NaMgSbO4 [I-42d]
functional: r2SCAN
magnetic moment per atom: 0.00 μ_B/atom

TlGe24Si11O71F [P1]
functional: r2SCAN
ρ_calc: 3.46 g/cm³
cohesive energy Ec: 5.32 eV/atom

Ga2Al4CrV4SiO24 [P1], Cu_i
functional: r2SCAN
binding energy of an extra copper atom to the host lattice: 0.09 eV
change in cell volume induced by one extra copper atom: 4.9 Å³
change in total cell magnetisation on addition of one copper atom: 1 Bohr magnetons

RuPd [P4/nmm]
functional: r2SCAN
ρ_calc: 12.10 g/cm³
E_hull (compound itself excluded from the hull): 79 meV per atom
cohesive energy Ec: 5.12 eV/atom
D(EF): 1.00 per eV per atom

PdP2 [C2/c]
functional: r2SCAN
E_f: -0.50 eV/atom

Sc2HfO5 [P-1]
functional: r2SCAN
r2SCAN high-frequency relative permittivity: 4.42

CaCdTe2 [R-3m]
functional: HSE06
calculated Eg: 1.44 eV

W3Ni4Pt2 [P21/m]
functional: r2SCAN
E_f: -0.16 eV/atom

Mg6Zn14MoTe3O32 [C2]
functional: HSE06
magnetic moment per atom: 0.00 μ_B/atom

(C3AsN3BrF7)(C3AsN3F8)3 [P1]
functional: a calculation of effective masses (r2SCAN on HSE06+D3's structure, without spin-orbit coupling)
splitting between the top two valence bands at the VBM: 0.17 eV
minimum splitting between the top two valence bands near the VBM: 0.14 eV
abs(Ev↑ − Ev↓): 0.00 eV

HfAs2O7 [P21]
functional: r2SCAN
atomic volume: 15.4 Å³/atom

Ag15CuTa15NbO48 [P1], (011) surface
functional: r2SCAN
surface energy per unit area: 1.08 J/m2

CaY2Ir2GeSi2 [Cmcm], (041)-oriented surface
functional: r2SCAN
surface energy per unit area: 1.17 J/m2

Ta3Re [Immm]
functional: r2SCAN
E_f: -0.29 eV/atom

ramsdellite MnO2 [Pnma]
functional: HSE06
calculated Eg^dir: 3.09 eV
expt.: MnO2 (β, P42/mnm): band gap = 0.26 eV

AgInP2O7 [P21/c]
functional: r2SCAN
calculated Eg: 3.13 eV